Calculated properties

Calculations on Nb3In (Pm-3n) with HSE12 yield an electronic density of states near the Fermi level (within about 0.4 eV) of 0.977 states/eV per atom.
Calculations on the (11-20) face of Na2SrO2 (P-3m1) (t_film = 5.6 Å) with HISS+SOC yield a CBM depth below vacuum of 1.40 eV.